1. AgY$_{4}$Te$_{2}$Se (P2/m): r2SCAN+rVV10 calculated energy gap including spin-orbit interaction 0.00 eV
2. PdNi$_{3}$La$_{2}$Sb$_{4}$ (P$\bar{4}$m2): hybrid DFT (HSE06) calculated energy gap including spin-orbit interaction 0.00 eV